First-principles data

α-Al2O3 (R-3c, rhombohedral), silver substitutional on aluminum, charge 0, spin 1, about C3 symmetry, nucleus: O with 4 Al at 1.84 to 2.00 Å, 4.2 Å from the atom with the most spin, mean of 3 alike by PBEsol on HSE06 geometries -> ¹⁷O hyperfine coupling (Axx + Ayy + Azz)/3 -2.86 MHz, anisotropic ¹⁷O hyperfine coupling constant b (A∥ = a + 2b) -1.40 MHz, eQV_zz/h at the ¹⁷O nucleus 2.04 MHz, Voronoi spin population of the atom 0.016 electrons
HfO2 (hafnium oxide) (Pca2_1, orthorhombic), tantalum substitutional on hafnium, charge -1, spin 1, about C1 symmetry, nucleus: O with 3 Hf at 2.14 to 2.20 Å and 1 Ta at 2.17 Å, 2.17 Å from the atom with the most spin by DFT-HSE06 (remark: the electron may be partly the host's own) -> ¹⁷O hyperfine coupling (Axx + Ayy + Azz)/3 1.69 MHz, anisotropic ¹⁷O hyperfine coupling constant b (A∥ = a + 2b) 1.41 MHz, eQV_zz/h at the ¹⁷O nucleus -1.07 MHz, η_EFG 0.74, Voronoi spin population of the atom 0.062 electrons, integrated p spin density inside the atomic PAW sphere 0.008 electrons
monoclinic O2Zr, hafnium substitutional on zirconium next to a magnesium substitutional on zirconium, charge -1, spin 1/2, about C1 symmetry, nucleus: O with 1 Hf at 2.05 Å and 2 Zr at 2.08 to 2.21 Å, 2.68 Å from the atom with the most spin by DD-PBE0 on HSE06 geometries (remark: this charge is never the stable one) -> ¹⁷O hyperfine coupling (Axx + Ayy + Azz)/3 -11.7 MHz, anisotropic ¹⁷O hyperfine coupling constant b (A∥ = a + 2b) -10.2 MHz, Voronoi spin population of the atom 0.058 electrons